First-principles data

## cadmium diarsenide (space group I4122, #98), ε_[001] = -0.8%, uniaxial
DFT-LDA results
remark: without LO-TO splitting
highest-frequency Γ mode without LO–TO splitting: 258 cm-1

## CuGe2Bi3 (space group Imm2, #44)
PET-MAD-S 1.6 (machine-learned potential) results
volume per atom: 31.2 A^3/atom

## PtNO2F6 (space group Cmmm)
rVV10 results
magnetic moment per atom: 0.10 μB per atom

## KCdBiCl6 (space group P312, #149)
DFT (PBEsol) results
bulk modulus K: 14 GPa

## MgCu2GeTe4 (space group I-42m, #121), pressurized to 2 GPa
DFT (PBEsol) results
calculated minimum direct band gap: 0.177 eV

## CdAlSiN3 (space group P21), +3% biaxial strain in the (100) plane, other dimensions held
HSE06 hybrid DFT results
calculated minimum direct band gap: 3.725 eV
strain energy per atom: 28.67 meV atom⁻¹
half-trace of the in-plane stress tensor (compression negative): 12.79 GPa

## ScZn2GaAl (space group Imm2)
AM05 results
remark: doubtful: it includes the strain energy of another functional's geometry
heat of formation: -0.31 eV atom⁻¹

## CsHSe (space group P21/m, #11)
BEEF-vdW results
volume per atom: 37.0 A^3/atom

## SrAuGe3 (space group I4mm, #107)
r2SCAN meta-GGA results
heat of formation: -0.42 eV atom⁻¹

## MgSe2 (space group R-3m), +2.4% biaxial strain in the (0001) plane
r2SCAN meta-GGA results
frequency of the lowest Γ-point optical mode (negative values denote imaginary frequencies): 86.68 cm-1

## CdBeZn2S4 (space group P3m1, #156)
WC results
calculated minimum direct band gap: 1.675 eV

## YZrB4 (space group Immm, #71)
DFT (PBEsol) results
volume per atom: 10.9 A^3/atom

## La4Mg3Ga (space group R-3m, #166), ε_[1-100] = -1.5%, uniaxial
MACE-MPA-0 (machine-learned potential) results
strain energy per atom: 1.159 meV atom⁻¹
stress along the uniaxial loading direction (positive for tension): -0.835 GPa

## magnesium aluminum oxide spinel, (111) in-plane biaxial strain of -0.8%
MS-B86bl results
calculated electronic band gap: 5.78 eV

## B3N2P (space group P3m1, #156)
MACE-MPA-0 (machine-learned potential) results
bulk modulus K: 260 GPa

## ordered Mg0.5Cd0.5S (space group R3m, #160)
CHGNet 0.3.0 (machine-learned potential) results
volume per atom: 24.7 A^3/atom

## iron monosilicide (space group Pm-3m, #221), (001) in-plane biaxial strain of +2%
DFT (PBEsol) results
volume per atom: 10.5 A^3/atom

## CdSnPAs (space group R3m, #160)
MACE-MPA-0 (machine-learned potential) results
volume per atom: 27.9 A^3/atom

## YNaSe2 (space group P-3m1, #164)
r2SCAN meta-GGA results
volume per atom: 26.0 A^3/atom

## InScCu2O2Te2 (space group P4mm, #99)
HSE06 hybrid DFT results
electronic DOS in a window of about ±0.2 eV centered on the Fermi energy: 0.203 states/eV per atom

## BaMgBiF (space group P4/nmm), +2% biaxial strain in the (001) plane
r2SCAN+D3(BJ) results
strain energy per atom: 4.333 meV atom⁻¹
half-trace of the in-plane stress tensor (compression negative): 1.283 GPa

## ZrNbSi (space group Ima2, #46)
r2SCAN meta-GGA results
heat of formation: -0.72 eV atom⁻¹

## Mn2CoGe (space group F-43m, #216), (001) plane strained biaxially by -3%, remaining dimensions unchanged
HSE06 hybrid DFT results
calculated electronic band gap: 0.00 eV

## Ba3HfZr2O9 (space group P-3m1, #164), [0001]–[11-20] shear strain: +3.38%
HSE06 hybrid DFT results
frequency of the lowest Γ-point optical mode (negative values denote imaginary frequencies): 83.19 cm-1

## NiZrO3 (space group R-3)
r2SCAN+rVV10 results
largest local spin magnetic moment μ_spin: 1.685 Bohr magnetons

## KBaBi (space group F-43m, #216)
DFT (PBEsol) results
remark: doubtful
hole eff. mass (directional harmonic avg.): 0.982 m_0

## HfZr2Ru3 (space group P4/mmm, #123)
HSE06 hybrid DFT results
electronic DOS in a window of about ±0.2 eV centered on the Fermi energy: 0.173 states/eV per atom

## LaBiScAlO6 (space group R3, #146)
r2SCAN meta-GGA results
ρ_calc: 7.071 g/cm³
mean nearest-neighbor separation: 2.028 Å
unit-cell edge length a: 5.595 Å
c-axis length: 13.41 Å
mean bond length between the Sc site and its 6 nearest neighbours: 2.090 Å

## TiBiS2 (space group P-6m2)
TM results
magnetic moment per atom: 0.16 μB per atom

## Ti2InN MAX phase
r2SCAN meta-GGA results
volume per atom: 14.3 A^3/atom

## Cd2MgS2Se (space group Imm2, #44)
mBJ results
calculated minimum direct band gap: 2.988 eV

## LuZnPO (space group R-3m, #166)
r2SCAN-L results
remark: doubtful: it includes the strain energy of another functional's geometry
heat of formation: -1.97 eV atom⁻¹